Q: What does r²SCAN give for Mg in the symmetric tilt Σ3(111)/[1$\bar{1}$0] GB of fcc Cu (replacing copper 2.1 Å from the grain-boundary plane, one solute atom for every 0.66 nm²) (remark: this method missed its lab check)?
A: The energy of the segregated solute minus that of the solute on a substitutional site in bulk Cu is 0.01 eV.